1. GeAsSe [Pnna], point defect Ru_i: DD-RSH-CAM (remark: a lower state may be missing; a charge may not be stable; a further charge may be stable; this method missed its lab check) highest stable charge state 3 e, minimum stable charge q_min -3 e
2. a-InGaO (In:Ga = 1:2), Ga atom (bonded to 5 O; 3.72 Å from the defect) at interstitial H (charge -1; as H on metal; nearest metals Ga at 1.5 Å, Ga at 2.2 Å, Ga at 2.8 Å, Ga at 3.1 Å and Ga at 3.7 Å): LAK on r²SCAN geometries (remark: such values missed their lab check; a learned potential made the glass; usually not the lowest form at this charge; includes a lasting rearrangement of the glass) ⁷¹Ga C_Q -29.5 MHz
3. single Ni_Si defect 1.9 Å beneath the Si-terminated PtSi(011) surface, indexed with b < a < c: BEEF-vdW on rescaled rev-vdW-DF2 geometries (remark: the same calculation in rev-vdW-DF2 missed its lab check on pure metals; metastable, as a structure with a displaced host atom lies lower) energy change on replacing one Si with Ni (solid Si and ferromagnetic solid Ni reservoirs) 0.89 eV, E_seg (vs. equivalent site 5.1 Å deep, negative when this site is preferred) 0.09 eV
4. diamond (C), point defect B_C, charge 0, 1 unpaired e⁻, defect conc. 1E20/cm³: HSE06 (partly with r²SCAN force constants) + T-matrix and Boltzmann transport (remark: the same calculation in r2SCAN missed its lab check; leaves out scattering by the defect's spin or reorientation; the change in the bonds probably reaches beyond the atoms calculated; rough, as its electronic state depends on the k-points; the force constants are rough) phonon thermal conductivity at 300 K with the defect's mass mismatch but unchanged force constants 2580 W/m-K, lattice thermal conductivity κ_L at 300 K including only the force-constant perturbation of the defect 1380 W/m-K
5. unpassivated silicon (100) in the p(2×2) tilted-dimer structure, C atom (bonded to 2 H, C and S) of intact adsorbed EtSH, surface coverage 0.85 nm⁻²: r²SCAN ΔSCF on r²SCAN+rVV10 geometries (remark: its lab check passed, but had no case like this; at best metastable, as a reacted form is lower; less sure, as electrons probably drifted into a level that the hole pulls down) E_B(C 1s) (adsorbate-free surface E_vac = 0, calibrated to one experimental line) 290.74 eV
6. SrAuCd [Pnma], r2SCAN-optimized geometry with lattice parameters b < a < c: r²SCAN with spin–orbit coupling + Boltzmann transport with a constant mean free path (remark: the same calculation in r2SCAN missed its lab check) Hall carrier concentration n_H at 295 K (from the magnitude of the mean R_H) 4.00 ×10²² cm⁻³, Hall mobility at 295 K divided by the mean free path in nm 0.760 cm2/V·s
7. Σ43 (335)[1-10] symmetric tilt grain boundary in fcc Cu: DFT (r2SCAN) d_min(Cu-Cu) 2.37 Å
8. Pca2₁ Hf0.5Zr0.5O2 with 12.5% Cr on cation sites, compensated by vacancies on 3.12% of O sites, zero stress, single Hf14Zr14Cr4O62 SQS, single domain, axis 1 ∥ long axis, axis 3 ∥ P (fluorite reference): hybrid DFT (HSE06) (remark: not checked against measurements) stiffness matrix element C11 270 GPa, stiffness matrix element C22 372 GPa, stiffness matrix element C33 344 GPa, stiffness matrix element C23 114 GPa, stiffness matrix element C13 64 GPa, stiffness matrix element C12 110 GPa
9. gaseous PdCp⁺, triplet, cation of: (cyclopentadienyl)palladium: r²SCAN-D4//ωB97X-D3(BJ) (remark: the singlet is spin-contaminated, so the true gap is probably about twice this) singlet–triplet electronic energy gap (E_S − E_T) 0.18 eV
10. splitting of SiHOH* into co-products OH* and SiH* on the (10-15) face of ruthenium: RPBE//rev-vdW-DF2 (remark: the barrier may be far too high, as the path may not begin at the reactant's lowest pose) E_a from the adsorbed reactant 0.87 eV
11. NaCl-type MgO, biaxially strained (001) film, ε = -1%, space group I4/mmm: r²SCAN+rVV10 (remark: not checked against measurements) oxygen character of the valence-band-edge states 0.98, O weight at the conduction band minimum (CBM) 0.51, Mg weight at the conduction band minimum (CBM) 0.49
12. bare Ti(0001): r²SCAN+rVV10 (remark: the slab's magnetism is unchecked; the slab's magnetism is probably much exaggerated) electron work function 4.1 eV
13. ZnO (bulk) [P63mc], etch reaction ZnO(s) + 2 HCl(g) + 2 CH3CN(g) → ZnCl2(CH3CN)2(g) + H2O(g): rev-vdW-DF2//r²SCAN+rVV10 (remark: only r2SCAN+rVV10 has a lab check's verdict) total reaction energy per atom removed -1.10 eV
14. amorphous phase of In-Ga-Zn-O with 3:2:1 cation stoichiometry, H atom (of a hydroxyl; nearest O at 1.028 and 1.47 Å; its O has Ga at 1.92 Å (which has 5 O), In at 2.26 Å (6 O), In at 2.54 Å (6 O)) at interstitial H (charge -1; as a hydroxyl; nearest metals Ga at 2.3 Å, Zn at 2.5 Å, Ga at 2.6 Å, In at 2.8 Å and In at 2.8 Å): HSE06 on r²SCAN geometries (remark: such values missed their lab check, which had only other elements; a learned potential made the glass; metals trap two of the electrons, and in HSE06 such forms are almost never as stable as charge +1; includes a lasting rearrangement of the glass) ²H quadrupole coupling constant C_Q 0.138 MHz, electric field gradient asymmetry parameter 0.06
15. the third transition state in the aqueous cleavage of the In-O bond of In(OH)2(H2O)-OZn(OH)(H2O)2 (a cluster model of an oxide of In, Ga, Zn or Sn, such as IGZO or ITO) by HF2⁻, 3 further explicit waters, etchant at 1 mol/L, a path on which the metal first binds the new group; at this point: 2 H transfers: B3LYP-D4/C-PCM In–O distance to the leaving group 2.313 Å, unsigned wavenumber of the imaginary mode 625 cm⁻¹
16. single Ge_Si defect 4.1 Å beneath the Si-terminated NbSi2(10-12) surface: rev-vdW-DF2 z(Ge) − z(top atoms of clean surface) -4.12 Å, Δr(Ge) relative to the lattice site 0.03 Å, closest germanium–silicon contact distance 2.61 Å, closest germanium–niobium contact distance 2.61 Å, net Bader charge of Ge -0.45 e, maximum atomic displacement d_max in the host 0.04 Å
17. hydroxylated m-ZrO2(-111) with 4.5 bridging OH/nm², reaction Ru(tmm)(CO)3 → Ru(tmm)(CO)2* + CO (Ru(tmm)(CO)3 = tricarbonyl(trimethylenemethane)ruthenium) at a full inhibitor layer of aniline (bound by aniline + OH* → C6H6N* + H2O; 2.3 per nm²), less one molecule per cell,, 1.33 nm² supercell, gas pressure 10 Pa: transition-state theory on HSE06-D3(BJ)//r²SCAN+rVV10 (remark: not checked against measurements; an unconfirmed saddle; with estimated vibrations) log10 of the net rate per site in s⁻¹ at 150 °C, ignoring competing reactions -9.8, log10 of the net rate per site in s⁻¹ at 250 °C, ignoring competing reactions -7.7, log10 of the net rate per site in s⁻¹ at 350 °C, ignoring competing reactions -6.4
18. the gas-phase dissociative electron attachment e⁻ + CCl2Br → CCl2 + Br⁻: PBE0-D3(BJ)//ωB97X-D3(BJ) (remark: not checked against measurements) thermochemical threshold E_th(0 K) -0.80 eV
19. the Σ5 (110)/(7-10)[001] asymmetric tilt grain boundary in fcc Rh: r²SCAN + Landauer transport (remark: this method missed its lab check; may not be converged) Sharvin-corrected specific resistance 0.463 fΩ m², mean electron reflectance with the (110) grain as the incident side 51.5 %, mean electron reflectance with the (7-10) grain as the incident side 52.7 %, area-normalized Landauer conductance 1.126 ×10¹⁵ S/m²
20. single Cr atom on freestanding 1H-MoSe2 monolayer with one Se vacancy in the top Se layer, adatom arriving from the upper side, at its relaxed position, 80-atom periodic layer: HSE06+rVV10 on r²SCAN+rVV10 geometries E_HOMO vs. vacuum level on the side with the atom -5.40 eV, lowest unoccupied level relative to vacuum on the atom side -4.30 eV
21. amorphous phase of In-Ga-Zn-O with 4:1:1 cation stoichiometry, O atom (bonded to 3 In; 2.48 Å from the defect) at an O vacancy (charge 0; the missing O was bonded to 1 In and 2 Ga; nearest metals Ga at 1.4 Å, In at 1.9 Å, Ga at 2.0 Å, In at 3.5 Å and In at 3.6 Å): DFT (r2SCAN) (remark: such values missed their lab check; a learned potential made the glass) ¹⁷O quadrupole coupling constant (C_Q) 5.14 MHz, electric field gradient asymmetry parameter 0.40
22. the gas-phase dissociative electron attachment e⁻ + SiHEt2 → SiHEt + C2H5⁻: PBE0-D3(BJ)//ωB97X-D3(BJ) (remark: not checked against measurements) thermochemical threshold E_th(0 K) 3.03 eV
23. the aqueous reaction SiHF2(SiH3) + H2O → SiHF2(OH) + SiH4, undissociated molecules at 1 mol/L in pure water, no explicit solvent: r²SCAN-D4/SMD//B3LYP-D4 (remark: checked against only a few measurements) ΔG_rxn at 25 °C -131.2 kJ/mol
24. zinc blende InP, point defect Ru_In, defects of charge +1 at 1 × 10²⁰ cm⁻³, no scattering by free electrons or holes: PBEsol (partly with r²SCAN force constants) + T-matrix and Boltzmann transport (remark: the same calculation in r2SCAN missed its lab check on dopants that give free carriers; the defect's scattering is probably a little low; from a small supercell, whose images affect the defect strongly) phonon heat conductivity at a temperature of 200 K 40.6 W/m-K, phonon heat conductivity at a temperature of 400 K 20.9 W/m-K, phonon heat conductivity at a temperature of 600 K 13.5 W/m-K